Calculated properties

According to r²SCAN, Sc2MgO4 in R3m, rhombohedral has a lattice parameter along the a axis of 3.388 angstrom, a c of 25.66 angstrom, a ρ of 3.482 g/cm³ and a mean nearest-neighbour distance of 2.017 angstrom.